DFT results

crystal & symmetry & case & functional & remark & result \\
\hline
amorphous Si3N4 with 4.3 NH2 and 4.3 NH per nm² & - & reaction N-H* + HfCp(NMe2)3 → N-Hf(C5H5)(NMe2)2* + HNMe2 (HfCp(NMe2)3 = (cyclopentadienyl)tris(dimethylamido)hafnium) at a full inhibitor layer of pivalic acid (bound by tBuCOOH + NH2* → C5H9O2* + NH3; 3.4 per nm²), less one molecule per cell,, 1.16 nm² cell & rev-vdW-DF2//r2SCAN+rVV10 & not checked against measurements; from a constrained structure, not a true saddle; its edge-sharing tetrahedra may be unusually reactive; one patch of a glass that a learned potential made; the slab has a lower form & transition-state energy (relative to the separated reactants) 3.38 eV; activation barrier (from the adsorbed state) 4.14 eV; shift of the transition-state energy by the inhibitor (inhibited less uninhibited surface, each at its best site) 3.68 eV \\
Y2BiO2 & I4/mmm & r2SCAN structure & DFT (r2SCAN) & - & product ρλ of resistivity and mean free path (constant mean free path, along a) 17.5 ×10⁻¹⁶ Ω m²; product ρλ of resistivity and mean free path (constant mean free path, along c) 7770 ×10⁻¹⁶ Ω m²; product ρλ of resistivity and mean free path (constant mean free path, from the conductivity's mean over directions) 26.2 ×10⁻¹⁶ Ω m² \\
NiCl$_2$(10$\bar{1}$4) with a single extra NiCl$_2$ formula unit & - & reaction Ni* + 2 Cl* + Hacac(g) → NiCl(acac)(g) + HCl(g) at the added Ni atom (originally bonded to 4 Cl), A = 1.44 nm² per surface cell & ωB97M-V//r2SCAN+rVV10 & r2SCAN+rVV10 missed its lab check on which materials etch & overall reaction energy per atom removed 1.14 eV \\
gas-phase dissociative ionization e⁻ + BEtCl → BEt + Cl⁺ + 2 e⁻ & - & - & ωB97M-V//ωB97X-D3(BJ) & not checked against measurements & thermochemical threshold energy at 0 K 17.03 eV \\
N-vacancy defect near the interface of pseudomorphically strained Al$_{0.25}$Ga$_{0.75}$N on GaN(0001) & - & Al$_{0.25}$Ga$_{0.75}$N/GaN interface 1, gallium-polar (0001) orientation of the GaN, 1.6 Å into the GaN & DFT (r2SCAN) & one site in one model; shallow levels aren't counted & stable charge across the gap of GaN 1 e \\
cubic diindium trioxide & - & La$_{In}$, In(C2) site, charge q = 0, n$_{def}$ = 1e20 cm⁻³ & HSE06 (partly with r2SCAN force constants) + T-matrix and Boltzmann transport & the same calculation in r2SCAN missed its lab check & lattice thermal conductivity at 300 K (free paths limited by boundaries to 20 nm) 3.53 W/(m K); lattice thermal conductivity at 300 K (free paths limited by boundaries to 100 nm) 5.61 W/(m K); lattice thermal conductivity at 300 K (free paths limited by boundaries to 1000 nm) 9.21 W/(m K) \\
amorphous Ga-Zn oxide (Ga:Zn = 1:5) & - & H atom (of a hydroxyl; nearest O at 0.969 and 2.57 Å; its O has Zn at 2.01 Å (which has 4 O), Zn at 2.09 Å (4 O), Zn at 2.18 Å (4 O)) at interstitial H (charge +1; as a hydroxyl; nearest metals Zn at 2.6 Å, Zn at 2.7 Å, Zn at 2.8 Å, Zn at 3.0 Å and Zn at 3.0 Å) & LAK on r2SCAN geometries & such values missed their lab check, which had only other elements; a learned potential made the glass; includes a lasting rearrangement of the glass & quadrupole coupling C_Q of ²H 0.293 MHz; field-gradient asymmetry η 0.02 \\
2H-tungsten(IV) sulfide & - & Sr$_{W}$ & hybrid DFT (HSE06) & a further charge may be stable; a lower state may be missing & lowest stable charge -2 e \\
3C-SiC & F-43m & O on C's site next to interstitial H, in its lowest form at each charge & DD-r2SCAN & the pair may not be bound; not checked against measurements & lowest principal value of the elastic dipole (positive if it expands the crystal) (charge +3, Fermi level at the valence band top) -3.2 eV; middle principal value of the elastic dipole (positive if it expands the crystal) (charge +3, Fermi level at the valence band top) 3.0 eV; highest principal value of the elastic dipole (positive if it expands the crystal) (charge +3, Fermi level at the valence band top) 4.7 eV \\
hydroxylated α-cristobalite SiO$_2$(101) (single silanols, 4.9 OH/nm²) & - & Cl atom (in Cl2H2NZr; bonded to Zr; one of 2 alike) of the adsorbed product of the step O-ZrCl3* + NH3 → O-ZrCl2(NH2)* + HCl (earlier: ZrCl4 binds at O-H and loses Cl as HCl), areal coverage of 0.61 per square nanometer & r2SCAN ΔSCF on r2SCAN+rVV10 geometries & not checked against measurements; the product may have lower forms & core-level Cl 2p3/2 binding-energy shift (relative to Cl bonded to Zr in gaseous ZrCl4) -1.31 eV; initial-state part of the Cl 2p3/2 shift (relative to Cl bonded to Zr in gaseous ZrCl4) -0.80 eV; final-state (screening) part of the Cl 2p3/2 shift (relative to Cl bonded to Zr in gaseous ZrCl4) -0.51 eV \\
otherwise H-covered Si(110) & - & band of the umbrella of SiH3 bonded to Si (one mode per cell) at the reacting site before the step SiH3* → SiH* + H2(g) (at two bonded surface atoms (Si-SiH3 and Si-H)), 1.3 nm² cell & DFT (PBEsol) & not checked against measurements & infrared intensity (per cell, field normal to the surface) 81 km/mol \\
monoclinic Pt$_3$Si & - & - & rev-vdW-DF2 & not checked against measurements & harmonic free energy of formation at 200 °C -0.499 eV/atom; harmonic free energy of formation at 300 °C -0.500 eV/atom; harmonic free energy of formation at 400 °C -0.501 eV/atom \\